formula & space group & system & functional & remark & result \\
\hline
Ba5Sn3 & I4/mcm & - & r2SCAN & - & elastic shear modulus 15 GPa; E-modulus 36 GPa \\
Pt2Mo-type VNi2 & Immm & - & r2SCAN & - & formation enthalpy -0.23 eV atom⁻¹ \\
Mg4TeSe3 & P-43m & - & r2SCAN+rVV10 & - & volume 27.8 Å³ per atom \\
stannite SnZnAg₂Te₄ & - & - & r2SCAN+rVV10 & - & formation enthalpy -0.22 eV atom⁻¹ \\
MnCeTeO₆ & P3̄1c & - & r2SCAN+U & - & net magnetization 0.56 μB/atom \\
V₃Ni₃Li₄Sb₂O₁₆ & Cm & - & r2SCAN+U & - & volume 10.2 Å³ per atom \\
Ga₆Ra₅O₁₄ & Cmc2₁ & - & HSE06 & - & net magnetization 0.00 μB/atom \\
BiSn(1 0 0) & I4̄m2 & - & r2SCAN & - & r²SCAN adsorption energy of CO -0.04 eV \\
ZnCdS₂ & P4̄m2 & Cu_Zn & the study of a defect (r2SCAN, against HSE06's band edges) & - & defect formation energy E_f (EF at midgap, most favorable chemical potentials) 0.45 eV \\
Hf3Cu4Ga4 & Immm & (121) surface & r2SCAN & - & surface energy per unit area 1.69 J/m2 \\
Ir₃Mn & P6₃/mmc & neutral V_Mn & r2SCAN & - & total magnetic moment change ΔM upon vacancy formation 3.14 μ_B \\
thorium oxytelluride (ThOTe) & P4/nmm & - & r2SCAN & - & elastic shear modulus 29 GPa; E-modulus 68 GPa \\
Ga₂Ba₃O₆ & I4/mmm & gap: HSE06, wavelength: 589, thickness: 500 & r2SCAN with independent particles and HSE06's gap, where absorption reaches 1 per μm & by direct transitions alone, 0.53 eV above the indirect gap & optical absorption edge taken at α = 1 μm⁻¹ 2.98 eV \\
Y2NiGe & Amm2 & - & r2SCAN & - & elastic shear modulus 41 GPa; E-modulus 106 GPa \\
potassium hexafluorohafnate (K₂HfF₆) & C2/c & - & r2SCAN+rVV10 & - & calculated VBM–CBM gap 7.16 eV \\
Nb₂Ba₂O₇ & C2/m & - & an estimate of Ce³⁺'s light (r2SCAN+U ΔSCF and a learned potential's force constants, scaled to measurement) & - & predicted energy of the 5d–4f luminescence of Ce³⁺ 3.04 eV \\
Nb₂Ta₃B₆(1 5 1) & Cmmm & - & r2SCAN & - & surface energy per unit area 3.16 J/m2 \\
Ge₂₃SbO₄₈ & C2 & - & r2SCANh & - & formation enthalpy -1.73 eV atom⁻¹ \\
ZnNa₃Sb₃(2 0 1̄) & C2/m & - & r2SCAN & on (20−1), O next to Na and Zn, H to Sb & r2SCAN dissociative adsorption energy of H₂O (adjacent fragments) -0.22 eV \\
Mo₃Y₂Si₄ & P2₁/c & - & r2SCAN & - & formation enthalpy -0.69 eV atom⁻¹ \\
Cd₂Cs₂O₃ & P2₁/c & - & r2SCAN & - & volume 20.7 Å³ per atom \\
potassium pentavanadate (K₃V₅O₁₄) & P31m & - & r2SCAN & - & elastic shear modulus 21 GPa; E-modulus 54 GPa \\
MnCeK₂O₄ & P2/c & - & r2SCAN+U & - & elastic shear modulus 37 GPa; E-modulus 96 GPa \\
Au₃Mg₄Ge & P4/mmm & neutral V_Mg, Mg-rich & r2SCAN & - & formation energy 1.08 eV \\